First-principles data

Calculations on the first transition state for aqueous cleavage of the Sc-O bond in ScCl₂(H₂O)-OSc(OH)₂(H₂O), a cluster model of Sc₂O₃, by H₂O₂ with its O-O bond intact (3 further explicit waters, etchant at 1 mol/L, a path on which the metal first binds the new group; at this point: Sc-O forms) with ωB97M-V/SMD//B3LYP-D4 yield a Wiberg bond index (WBI) for the Sc-O bond to the departing group of 0.40, an IAO partial charge of the central Sc of 1.16 e, an IAO charge q(O) of the leaving atom of -0.82 e and a Wiberg bond index of the forming Sc–O bond of 0.11.